Calculated properties

Within r²SCAN ΔSCF on r²SCAN+rVV10 geometries, a surface Ru atom (bonded to 9 Ru, and to B and Cl of the adsorbate; 0.1 Å above the adsorbate-free surface's top heavy atom; one of 3 alike) beside intact adsorbed BCl3 on adsorbate-free Ru (0001) facet (adsorbate coverage of 0.99 per nm²) (remark: its lab check passed, but had no case like this; at best metastable, as a reacted form is lower) is found to have an EB(Ru 3d5/2) (EF = 0, calibrated to one experimental line) of 279.75 eV, a Ru 3d5/2 BE shift from the substrate signal of -0.25 eV, an initial-state component of the Ru 3d5/2 binding energy shift with respect to the substrate line of -0.21 eV and a screening component of the substrate-referenced ruthenium 3d5/2 binding-energy shift of -0.04 eV.

A surface Ru atom (bonded to H, 6 Al and 4 Ru, and to Si of the adsorbate; 0.1 Å above the adsorbate-free surface's top heavy atom) beside reacted SiHMe3 (split into C2H6Si (on Ru), H (on Ru) and CH3 (on Ru)) on bare RuAl(110) (coverage 1.00 per nm²) was studied in r²SCAN ΔSCF on r²SCAN+rVV10 geometries (remark: its lab check passed, but had no case like this; its calibration, in a metal, may not carry over; other products may be lower), where its EB(Ru 3d5/2) (EF = 0, calibrated to one experimental line) equals 279.07 eV.